formula & system & theory & remark & result \\
\hline
amorphous In-Ga-Zn oxide (In:Ga:Zn = 3:1:2) & Ga atom (with a share of the trapped electrons; neighbours O at 1.91, 1.91 and 1.93 Å; nearest metal Zn at 2.42 Å; 1.98 Å from the defect) at an O vacancy holding one H (charge -1; as H on metal; the missing O was bonded to 1 In, 1 Ga and 2 Zn; nearest metals Ga at 2.0 Å, Zn at 2.1 Å, Zn at 2.1 Å, In at 2.5 Å and Ga at 3.3 Å) & r2SCAN & such values missed their lab check; a learned potential made the glass; it may ionize in a larger cell; metals trap two of the electrons, and in HSE06 such forms are almost never as stable as charge +1; the sign means little, as η is near 1 & quadrupole coupling C_Q of ⁷¹Ga -16.4 MHz; field-gradient asymmetry η 0.95 \\
amorphous GaZnO_x (Ga/Zn = 5/1) & Ga atom (bonded to 4 O; 3.96 Å from the defect) at interstitial H (charge +1; as a hydroxyl; nearest metals Ga at 2.3 Å, Zn at 2.3 Å, Ga at 2.6 Å, Ga at 2.7 Å and Ga at 2.8 Å) & HSE06 on r2SCAN geometries & such values missed their lab check; a learned potential made the glass; includes a lasting rearrangement of the glass & quadrupole coupling C_Q of ⁷¹Ga 23.2 MHz \\
amorphous Ga-Zn oxide (Ga:Zn = 1:1) & Ga atom (bonded to 4 O; to 5 O without the defect; 2.31 Å from the defect) at an O vacancy with one H 2.2 Å away (charge -1; as H on metal; the missing O was bonded to 1 Ga and 3 Zn; the metals nearest to the vacant site are Zn at 1.5 Å, Zn at 1.9 Å, Zn at 2.1 Å, Ga at 2.3 Å and Ga at 3.4 Å) & HSE06 on r2SCAN geometries & such values missed their lab check; a learned potential made the glass; the structure isn't a minimum in HSE06; metals trap two of the electrons & quadrupole coupling C_Q of ⁷¹Ga 30.8 MHz \\
amorphous GaZnO_x (Ga/Zn = 1/5) & Ga atom (bonded to 4 O; 3.45 Å from the defect) at interstitial H (charge -1; as a hydroxyl; nearest metals Zn at 2.3 Å, Zn at 2.5 Å, Zn at 2.8 Å, Zn at 3.0 Å and Zn at 3.4 Å) & LAK on r2SCAN geometries & such values missed their lab check; a learned potential made the glass; metals trap two of the electrons, and in HSE06 such forms are almost never as stable as charge +1; includes a lasting rearrangement of the glass; the sign means little, as η is near 1 & quadrupole coupling C_Q of ⁷¹Ga -11.2 MHz \\
amorphous InGaO_x (In/Ga = 1/2) & Ga atom (bonded to 5 O; 3.84 Å from the defect) at an O vacancy (charge 0; the missing O was bonded to 3 Ga; nearest metals Ga at 1.6 Å, Ga at 2.0 Å, Ga at 2.1 Å, In at 3.3 Å and Ga at 3.4 Å) & r2SCAN & such values missed their lab check; a learned potential made the glass; includes a lasting rearrangement of the glass & quadrupole coupling C_Q of ⁷¹Ga -9.0 MHz; field-gradient asymmetry η 0.37 \\
underdense amorphous InGaZnO$_4$ of density 5.24 g/cm³ & Ga atom (bonded to 4 O; 3.31 Å from the defect) at interstitial H (charge +1; as a hydroxyl; nearest metals Zn at 2.5 Å, Zn at 2.6 Å, Ga at 3.3 Å, Zn at 3.4 Å and In at 3.4 Å) & LAK on r2SCAN geometries & such values missed their lab check; a learned potential made the glass; includes a lasting rearrangement of the glass & quadrupole coupling C_Q of ⁷¹Ga 11.4 MHz \\
amorphous In-Ga oxide (In:Ga = 1:5) & Ga atom (bonded to 5 O; 3.95 Å from the defect) (the lower in coupling of 2 such) at an O vacancy holding one H (charge -1; as H on metal; the missing O was bonded to 3 Ga; nearest metals Ga at 1.8 Å, Ga at 1.8 Å, Ga at 2.6 Å, Ga at 3.4 Å and Ga at 3.5 Å) & HSE06 on r2SCAN geometries & such values missed their lab check; a learned potential made the glass; metals trap two of the electrons, and in HSE06 such forms are almost never as stable as charge +1; includes a lasting rearrangement of the glass & quadrupole coupling C_Q of ⁷¹Ga -14.4 MHz \\
amorphous In-Ga-Zn oxide (In:Ga:Zn = 3:2:1) & Ga atom (bonded to 4 O; to 5 O without the defect; 3.68 Å from the defect) at an O vacancy (charge 0; the missing O was bonded to 1 In, 1 Ga and 1 Zn; nearest metals Zn at 1.6 Å, Ga at 1.6 Å, In at 2.2 Å, Ga at 3.2 Å and Ga at 3.7 Å) & r2SCAN & such values missed their lab check; a learned potential made the glass; the sign means little, as η is near 1 & quadrupole coupling C_Q of ⁷¹Ga 23.1 MHz; field-gradient asymmetry η 0.98 \\